crystal & space group & system & method & computed energy band gap [eV] \\
\hline
Sc$_2$RhZn & Fm$\bar{3}$m, No. 225 & - & optB86b-vdW & 0.00 \\
V16ON & Cmmm & - & r2SCAN+D3(BJ) & 0.00 \\
Sn$_2$PtS$_6$ & C2/m, No. 12 & nanosheet, number of layers: 2 & r2SCAN+D3(BJ) & 1.72 \\
Ti$_2$IrSi$_2$ & P4/mbm, No. 127 & (100) slab, 6.1 Å thick layer & HISS & 0.00 \\